Simulation summary

When half-Heusler TaRuSb(110) covered by cubic rubidium bromide (110) is calculated with r2SCAN+rVV10, the work of separation per unit area is 0.576 J/m2, the minimum distance across the interface d<sub>min</sub> is 2.67 Å and the interfacial dipole is -1.98 eV.
We ran r2SCAN+rVV10 on palmierite-type strontium orthovanadate (01-15) covered by zircon-type hafnium silicate (101) and found that its work of separation per unit area is 1.62 J/m2, its minimum distance across the interface d<sub>min</sub> is 2.07 Å and its interfacial dipole is -0.619 eV.
When anti-Ruddlesden-Popper Na<sub>4</sub>OI<sub>2</sub>(001) covered by cubic indium phosphide (110) is calculated with r2SCAN+rVV10, the work of separation per unit area is 0.195 J/m2, the minimum distance across the interface d<sub>min</sub> is 3.24 Å and the interfacial dipole is 0.484 eV.
We ran r2SCAN+rVV10 on I41/amd Mo2N(101) on C2/c Ta2O5(110) (remark: this method failed a lab check: work of separation) and found that its work of separation per unit area is 2.19 J/m2.
We ran r2SCAN+rVV10 on tetragonal tin dioxide (100) covered by cubic gallium phosphide (110), fit 2 and found that its work of separation per unit area is 1.08 J/m2, its minimum distance across the interface d<sub>min</sub> is 1.64 Å and its interfacial dipole is -0.992 eV.
When Fm-3m BaSe(100) on P-4m2 Ga2AsP(100) [zincblende (110)] is calculated with r2SCAN+rVV10, the work of separation per unit area is 0.406 J/m2, the minimum distance across the interface d<sub>min</sub> is 2.56 Å and the interfacial dipole is -1.51 eV.
When hexagonal Ta<sub>2</sub>GaC(0001) covered by TiAl3-type NbGa<sub>3</sub>(001) is calculated with r2SCAN+rVV10, the work of separation per unit area is 4.64 J/m2, the minimum distance across the interface d<sub>min</sub> is 2.62 Å and the work function difference (NbGa<sub>3</sub> minus Ta<sub>2</sub>GaC) is -0.668 eV.
We ran r2SCAN+rVV10 on P63/mmc Hf(0001) on Fd-3m YPt2(111) and found that its work of separation per unit area is 4.88 J/m2, its minimum distance across the interface d<sub>min</sub> is 2.73 Å and its work function difference (Hf minus YPt<sub>2</sub>) is -0.234 eV.
When B2 thorium monotelluride (100) covered by hexagonal magnesium(0001), fit 4 is calculated with r2SCAN+rVV10, the work of separation per unit area is 1.95 J/m2, the minimum distance across the interface d<sub>min</sub> is 3.18 Å and the work function difference (Mg minus ThTe) is -0.101 eV.
When orthorhombic perovskite barium titanate (100) covered by monoclinic niobium diantimonide (001) is calculated with r2SCAN+rVV10 (remark: this method failed a lab check: work of separation), the work of separation per unit area is 1.88 J/m2.
We ran r2SCAN+rVV10 on the interface between silver(001) and lanthanum scandate (100) (remark: this method failed a lab check: a work of adhesion's change between two substrates) and found that its interface separation energy is 0.990 J/m2, its W<sub>adh</sub> (upper limit 2 × metal surface energy) is 0.988 J/m2 and its angle of contact is 104 °.
When Pmn21 Cu2MgSiSe4(010) on Pm-3m BaSnO3(100) is calculated with r2SCAN+rVV10, the work of separation per unit area is 0.600 J/m2, the minimum distance across the interface d<sub>min</sub> is 1.94 Å and the interfacial dipole is 0.329 eV.